First-principles data

HSE06 run on interface-adjacent O vacancy for o-Hf0.5Zr0.5O2(100) on a-SiO2, interface 1 + 3.0 Å into o-Hf0.5Zr0.5O2, 2 hafnium + 2 zirconium neighbours (remark: one site in one model; this method missed its lab check) finished: vertical level above valence band of orthorhombic Hf0.5Zr0.5O2 (charge +1 to 0) = 5.19 eV, E_rel (q: +1 → 0, after the vertical transition) = 1.06 eV, vertical level above valence band of orthorhombic Hf0.5Zr0.5O2 (charge 0 to +1) = 2.98 eV, E_rel (q: 0 → +1, after the vertical transition) = 1.16 eV, ΔQ (+1/0) = 3.6 amu^½ Å
r2SCAN+rVV10 run on bare W(110) slab, reaction SiMe3(NMe2) → C5H14NSi* + H* (by C-H scission; SiMe3(NMe2) = (dimethylamino)trimethylsilane), slab cell with a surface area of 1.13 nm² finished: Bader atomic charge of the W atom taking part in the reaction, at the transition state = 0.22 e, Bader atomic charge of the C atom taking part in the reaction, at the transition state = -1.01 e, Bader atomic charge of the H atom taking part in the reaction, at the transition state = -0.10 e
HSE06 run on quartz (SiO2) (P3221, #154), N_O–H_i complex, ground-state configuration in each charge state (remark: the supercell may bias an open shell's anisotropy; not checked against measurements) finished: Fermi level above EV at which the stable charge state changes between +1 and 0, for a hydrostatic volume change of -1.5% = 1.195 eV, Fermi level above EV at which the stable charge state changes between +1 and 0, for a hydrostatic volume change of +1.5% = 1.171 eV, defect level E(+1/0) − Ev, (001) biaxial strain of -2% = 1.243 eV, defect level E(+1/0) − Ev, (001) biaxial strain of +2% = 1.107 eV, Fermi level above EV at which the stable charge state changes between +1 and 0, for the lowest-energy defect orientation at -1% strain under uniaxial stress along [100] = 1.203 eV, Fermi level above EV at which the stable charge state changes between +1 and 0, for the lowest-energy defect orientation at +1% strain under uniaxial stress along [100] = 1.157 eV
PBEsol on r2SCAN+rVV10 geometries run on rutile TiO2 supercell (8 formula units) with 1 Ge substituting for Ti, -2% biaxially strained (001) layer, C2/m symmetry, axes in the ideal rutile setting, a ≤ b (remark: this method missed its lab check) finished: a-axis high-frequency permittivity ε∞ = 7.11, high-frequency dielectric constant along b = 7.11, ε∞ (E ∥ c) = 8.15